Simulation summary

Within RPBE//rev-vdW-DF2, the reaction Ti(CH3CH(CH3)O)4(g) + Si2H6(g) → TiSi2(s) + 4 CH3C(CH3)O(g) + 5 H2(g) (remark: this method missed its lab check, putting depositions too far uphill) is found to have a ΔE$_{el}$ for the reaction of 4.27 eV, a free energy change of the reaction at 200 °C, 1 bar of each gas of -1.17 eV, a free energy change of the reaction at 300 °C, 1 bar of each gas of -2.14 eV and a free energy change of the reaction at 400 °C, 1 bar of each gas of -3.11 eV. Within optB88-vdW//rev-vdW-DF2, the reaction MoF6(g) + 3 H2O(g) → Mo(s) + 3/2 O2(g) + 6 HF(g) (remark: this method missed its lab check, putting depositions too far uphill) is found to have a ΔE$_{el}$ for the reaction of 9.03 eV, a free energy change of the reaction at 200 °C, 1 bar of each gas of 6.52 eV, a free energy change of the reaction at 300 °C, 1 bar of each gas of 6.04 eV and a free energy change of the reaction at 400 °C, 1 bar of each gas of 5.55 eV. the reaction Ru(PF3)5(g) + 15/2 N2H4(g) → Ru(s) + 15/2 N2(g) + 5 PH3(g) + 15 HF(g) was studied in rev-vdW-DF2 (remark: this method missed its lab check, putting depositions too far uphill), where its ΔE$_{el}$ for the reaction equals 7.72 eV, its free energy change of the reaction at 200 °C, 1 bar of each gas equals -8.24 eV, its free energy change of the reaction at 300 °C, 1 bar of each gas equals -11.00 eV and its free energy change of the reaction at 400 °C, 1 bar of each gas equals -13.79 eV. the reaction Co(CH2CHCH2)(CO)3(g) + Al(C2H5)3(g) → CoAl(s) + 9/2 C2H4(g) + 3 CO(g) + H2(g) was studied in optB88-vdW//rev-vdW-DF2 (remark: this method missed its lab check, putting depositions too far uphill), where its ΔE$_{el}$ for the reaction equals 4.16 eV, its free energy change of the reaction at 200 °C, 1 bar of each gas equals -0.60 eV, its free energy change of the reaction at 300 °C, 1 bar of each gas equals -1.47 eV and its free energy change of the reaction at 400 °C, 1 bar of each gas equals -2.33 eV. the reaction 1/2 [RhCl(PF3)2]2(g) + 2 AlI3(g) → RhAl(s) + AlClI2(g) + 2 PF3(g) + 2 I2(g) was studied in r²SCAN+rVV10//rev-vdW-DF2 (remark: this method missed its lab check, putting depositions too far uphill), where its ΔE$_{el}$ for the reaction equals 2.26 eV, its free energy change of the reaction at 200 °C, 1 bar of each gas equals 0.39 eV, its free energy change of the reaction at 300 °C, 1 bar of each gas equals 0.03 eV and its free energy change of the reaction at 400 °C, 1 bar of each gas equals -0.31 eV. the reaction Rh(CH2CHCH2)3(g) + 9 (CH3)2NNH2(g) → Rh(s) + 9 CH3NCH2(g) + 9 HCN(g) + 33/2 H2(g) was studied in optB88-vdW//rev-vdW-DF2 (remark: this method missed its lab check, putting depositions too far uphill), where its ΔE$_{el}$ for the reaction equals 14.55 eV, its free energy change of the reaction at 200 °C, 1 bar of each gas equals -6.86 eV, its free energy change of the reaction at 300 °C, 1 bar of each gas equals -10.36 eV and its free energy change of the reaction at 400 °C, 1 bar of each gas equals -13.91 eV. Within RPBE//rev-vdW-DF2, the reaction 23/2 NiAl(s) + Ni(Me-amd)2(g) → 5/2 Ni5Al3(s) + 4 AlN(s) + 7/2 C(s) + 9/2 CH4(g) (Me-amd: N,N'-dimethylacetamidinate) (remark: this method missed its lab check, putting depositions too far uphill) is found to have a ΔE$_{el}$ for the reaction of -10.34 eV, a free energy change of the reaction at 200 °C, 1 bar of each gas of -11.93 eV, a free energy change of the reaction at 300 °C, 1 bar of each gas of -12.19 eV and a free energy change of the reaction at 400 °C, 1 bar of each gas of -12.44 eV. Within RPBE//rev-vdW-DF2, the reaction 2/3 Ru3(CO)12(g) + Si3H8(g) → Ru2Si3(s) + 8 CO(g) + 4 H2(g) (remark: this method missed its lab check, putting depositions too far uphill) is found to have a ΔE$_{el}$ for the reaction of 2.31 eV, a free energy change of the reaction at 200 °C, 1 bar of each gas of -4.72 eV, a free energy change of the reaction at 300 °C, 1 bar of each gas of -6.04 eV and a free energy change of the reaction at 400 °C, 1 bar of each gas of -7.35 eV. the reaction NiCp(NO)(g) + Si2H6(g) → NiSi2(s) + CpH(g) + 5/2 H2(g) + NO(g) was studied in optB88-vdW//rev-vdW-DF2 (remark: this method missed its lab check, putting depositions too far uphill), where its ΔE$_{el}$ for the reaction equals -0.30 eV, its free energy change of the reaction at 200 °C, 1 bar of each gas equals -1.74 eV, its free energy change of the reaction at 300 °C, 1 bar of each gas equals -2.02 eV and its free energy change of the reaction at 400 °C, 1 bar of each gas equals -2.30 eV. the reaction Pt(CH3)2(CO)2(g) + 1/3 Si3H8(g) → PtSi(s) + 2 CO(g) + 4/3 H2(g) + 2 CH3(g) was studied in optB88-vdW//rev-vdW-DF2 (remark: this method missed its lab check, putting depositions too far uphill), where its ΔE$_{el}$ for the reaction equals 2.60 eV, its free energy change of the reaction at 200 °C, 1 bar of each gas equals -0.20 eV, its free energy change of the reaction at 300 °C, 1 bar of each gas equals -0.71 eV and its free energy change of the reaction at 400 °C, 1 bar of each gas equals -1.21 eV. the deposition of NbSi$_2$(s) from NbF$_5$(g) and 13/4 Si$_3$H$_8$(g), releasing 5/4 SiF$_4$(g) and 13/2 SiH$_4$(g) was studied in rev-vdW-DF2 (remark: this method missed its lab check, putting depositions too far uphill), where its ΔE$_{el}$ for the reaction equals -4.28 eV, its free energy change of the reaction at 200 °C, 1 bar of each gas equals -5.60 eV, its free energy change of the reaction at 300 °C, 1 bar of each gas equals -5.84 eV and its free energy change of the reaction at 400 °C, 1 bar of each gas equals -6.07 eV. the reaction Co(CH2CHCH2)(CO)3(g) + 2/3 Si3H8(g) → CoSi2(s) + 1/2 C2H4(g) + C2H2(g) + 3 CO(g) + 19/6 H2(g) was studied in optB88-vdW//rev-vdW-DF2 (remark: this method missed its lab check, putting depositions too far uphill), where its ΔE$_{el}$ for the reaction equals 3.15 eV, its free energy change of the reaction at 200 °C, 1 bar of each gas equals -0.92 eV, its free energy change of the reaction at 300 °C, 1 bar of each gas equals -1.66 eV and its free energy change of the reaction at 400 °C, 1 bar of each gas equals -2.41 eV.